{"formula": "Hg2 Th1", "case": "(11-20) surface slab, with a thickness of about 7 Å", "xc": "PBEsol", "computed band gap [eV]": 0.0}
{"formula": "As2 Ge1 Zn1", "sg": "#160", "case": "(11-20) face, 6.0 Å slab", "xc": "PBEsol", "computed band gap [eV]": 0.0, "lab value": "bulk As2 Ge1 Zn1 (chalcopyrite, I-42d): band gap 1.15 eV (at Γ)"}